Simulation summary

When the point defect V_O in double perovskite AlO6SbSr2 is calculated with the study of a defect (r2SCAN, against HSE06's band edges), the E_f(defect) at EF = (EV + EC)/2 for the most favorable chemical potentials is 1.29 eV. When Al5Sr4 (P-3m1) is calculated with r²SCAN, the volume per atom is 28.7 A^3/atom. We ran HSE on BS3Tb (Pna2_1) (remark: 4f levels left out) and found that its theoretical direct band gap is 3.37 eV. We ran r²SCAN on the (201) CuS2Zn surface (P-4m2) and found that its γ_surf is 0.57 J m⁻². When AlAs5Ga4 (Cmc2_1) is calculated with r2SCAN+rVV10, the formation enthalpy is -0.47 eV per atom. We ran r2SCAN+D4 on the (0001) BMoS3 surface (P-3m1) and found that its ionization potential (IP) is 5.48 eV. When CuGaSe2 (dopant: Zn, doping density: 10^20.7/cm³, growth: 950 °C at anion share 1 and Cu share 1) is calculated with VASP (PBEsol) (remark: a lower limit), the log₁₀ of the solute saturation concentration in cm⁻³ is 21.50. We ran r²SCAN on the (01-18) copper monoselenide surface (R-3m) and found that its γ_surf is 0.16 J m⁻². When threefold vacancy beside Ti and Sc in polar HfO2 at Δμ(O) = −4.5 eV is calculated with VASP (HSE06 single points, Freysoldt), the optical detrapping energy of the first captured electron is 3.70 eV and the binding energy E_bind is 1.16 eV. When Si: the Si(001) surface with 1 B, 1 C, 1 Si and 1 H added, structure 519ca9 is calculated with our DFT code (PBEsol), the energy relative to the starting structure is -1.65 eV. When ScZr3 (I4/mmm) is calculated with GGA-PBE, the theoretical Eg is 0.00 eV. We ran r²SCAN on Ni2Tb2Th (C2/m) and found that its calculated density is 9.78 g cm⁻³, its formation energy with respect to competing phases is 11 meV/atom and its density of states at the Fermi level is 0.78 per eV per atom.